Formula & Symmetry & System & Functional & Remark & Computed band gap [eV] \\
\hline
CaCdHP & #186 & -2% isotropic strain within the (0001) plane & PBEsol & - & 0.93 \\
CaCrF6 & R-3 & - & HSE06 & doubtful: it relaxed to a cell whose proportions differ from the given one's by over 8% & 3.20 \\
Rb2SBr4 & I4/mmm & +4.5% shear strain between [100] and [001] & rSCAN & - & 2.20 \\
AsBNbO & #129 & - & PBEsol & - & 0.00 \\
C12H4N4S3 & Pna21 & at 3 GPa & HSE06+D3(BJ) & - & 1.70 \\
C$_2$SiTi & #160 & - & PBEsol+DMFT & - & 1.25 \\
CaBrCl (calcium bromide chloride) & #65 & - & GW (G0W0 from PBE) & - & 7.72 \\
Mo1 Nb2 Re1 Se8 & P3m1 & (0001) biaxial strain, ε = -2% & r²SCAN+rVV10 & - & 0.00 \\
Ni4SnSb & P4mm & +1.5% shear strain between [001] and [110] & PBEsol & - & 0.00 \\
C$_6$N$_{12}$O$_{16}$ & #14 & under 1 GPa pressure & DD-PBE0 & - & 5.71 \\
NiPdRh$_4$Zn$_6$ & #139 & - & SG4 & - & 0.00 \\
Ti5Al2C3 & R-3m & +2% uniaxial strain along [11-20] & HSE06 & - & 0.00 \\
CSe$_2$ (carbon diselenide) & #136 & under 6 GPa pressure & HSEsol & - & 1.44 \\
GeIn$_4$STe$_6$ & #164 & -2% isotropic strain within the (0001) plane & HSE06 & - & 0.00 \\
Hf$_3$Se$_8$Ti & #166 & at the lattice parameters of Hf$_3$ZrSe$_8$ & HSE06+D3(BJ) & - & 0.94 \\
N$_7$Ti$_5$VZr & #160 & - & HSE06 & - & 0.00 \\
CoSn$_4$ & #68 & - & HISS & - & 0.00 \\
CuNiRu & #44 & under 2.5 GPa pressure & r2SCAN & - & 0.00 \\
Pt$_2$Ta & #71 & - & BEEF-vdW & - & 0.00 \\
Al$_6$As$_7$B & #160 & +2.25% biaxial strain parallel to (0001), zero out-of-plane strain & HSE06 & - & 0.94 \\
Cs$_3$FO$_4$S & #140 & - & vdW-DF-cx & - & 5.60 \\
SrTlO6I & P312 & - & DD-r²SCANH & - & 4.55 \\
Mo$_5$Ti$_3$ & #123 & - & HSE03 & - & 0.00 \\
Ag$_4$Bi$_3$SbZn$_4$ & #107 & - & HSE06 & doubtful: it relaxed to a cell whose proportions differ from the given one's by over 8% & 0.00 \\
Bi$_2$SbZr$_3$ & #63 & uniaxially strained by -4.5% along [010] & HSE06 & - & 0.00 \\
C$_5$Ca$_4$FeNi$_2$ & #12 & +3% biaxial strain parallel to (001), zero out-of-plane strain & HSE06 & not the ground state & 0.00 \\
Ge$_6$Pd$_6$Ti & #191 & - & HISS & - & 0.00 \\
CoCu$_3$Mg$_4$ & #123 & - & r2SCAN & - & 0.00 \\
MgPb$_2$ & #62 & - & HSE06 & - & 0.00 \\
C$_{16}$H$_{11}$BrO & #14 & under 0.5 GPa pressure & DD-PBE0+SOC & - & 3.61 \\
Nb$_5$Pb & #65 & +1% isotropic strain within the (010) plane & r2SCAN & - & 0.00 \\
Nb4Fe4Ru4Al3Ga & P-43m & - & revTPSS & - & 0.00 \\